Simulation summary

According to rev-vdW-DF2, SiH4/W(110), clean surface (coverage 0.88 per nm², intact) (remark: partly dissociated, with a bond stretched by over 18%; at best metastable, as a reacted form is lower in r2SCAN+rVV10) has a shortest bond from adsorbate Si to surface W of 2.52 Å.